Computed values

MgHfTa2O8 (space group C2/c), (010) surface, against: SiC; band alignment (HSE06, as a correction to r²SCAN); HSE06 electron injection barrier from cubic SiC: 1.83 eV; E_v(cubic SiC) − E_v at the HSE06 level: 1.86 eV; HSE06 limiting barrier height for carriers from cubic SiC at the most stable facet: 1.83 eV